DFT results

triclinic ordered Hf0.5Zr0.5S0.75Se1.25 in No. 1, V_S× (site 2 of 3), 48-atom supercell | r²SCAN+rVV10 (remark: doubtful: the moment doesn't fit the electron count, so bands are partly filled on this k-mesh) | net spin moment of the cell 1.026 μB | largest spin moment on one atom 0.220 μB
tetragonal PtPd8 intermetallic in No. 139, O_i×, 27-atom supercell | TASK | density of states within about 0.4 eV of the Fermi level 1.422 states/eV per atom
tetragonal CaPdPtGe2 (calcium palladium platinum germanide) in No. 119, (100) surface plane, 4.3-Å-thick slab | HSE06 | density of states within about 0.2 eV of the Fermi level 0.491 states/eV per atom
orthorhombic CuMoO4 (copper molybdate) in No. 63, (100) surface plane, 8.4-Å-thick slab | r2SCAN | work function 6.18 eV